First-principles data

crystal  space group  case  functional  result
Bi5SbTe9  Cm  sheet, 2 ML  LDA  electron affinity 4.68 eV
ordered Hf0.5Zr0.5Cl4  P2  -  PBE+D3(BJ)  mass density 3.352 g/cm3; mean nearest-neighbour (NN) spacing 2.386 Å; a-axis lattice constant 6.192 Å; unit-cell edge length b 7.395 Å; lattice constant c 6.315 Å; lattice angle β of the conventional cell 108.6 °